Computed values

a lone Cu ad-atom directly on TiN(100), with no layer in between was studied in r2SCAN+rVV10 (remark: the program warned about an electronic state), where its shortest distance to an N atom at the most stable adsorption site equals 2.00 Å, its Δz from the clean surface's topmost atom, at the most stable binding site equals 1.86 Å, its Bader charge at the most stable site equals -0.24 e and its abs(ms) of the adatom from Hirshfeld partitioning, lowest-energy adsorption site equals 0.00 Bohr magnetons.

a lone H ad-atom directly on AlN(10-10), with no layer in between was studied in r2SCAN+rVV10, where its shortest distance to an N atom at the most stable adsorption site equals 1.02 Å, its Δz from the clean surface's topmost atom, at the most stable binding site equals 0.99 Å, its Bader charge at the most stable site equals 0.35 e and its abs(ms) of the adatom from Hirshfeld partitioning, lowest-energy adsorption site equals 0.02 Bohr magnetons.

Within r2SCAN+rVV10, a lone Ag ad-atom directly on GaN(10-10), with no layer in between is found to have a shortest distance to an N atom at the most stable adsorption site of 2.23 Å, a Δz from the clean surface's topmost atom, at the most stable binding site of 1.74 Å, a Bader charge at the most stable site of 0.14 e and an abs(ms) of the adatom from Hirshfeld partitioning, lowest-energy adsorption site of 0.44 Bohr magnetons.

an adsorbed Cu monomer on the clean (0001) surface of beta-Si3N4 was studied in r2SCAN+rVV10 (remark: the surface is metastable, as it has a lower form), where its shortest distance to an N atom at the most stable adsorption site equals 1.97 Å, its Δz from the clean surface's topmost atom, at the most stable binding site equals 0.04 Å, its Bader charge at the most stable site equals 0.60 e and its abs(ms) of the adatom from Hirshfeld partitioning, lowest-energy adsorption site equals 0.03 Bohr magnetons.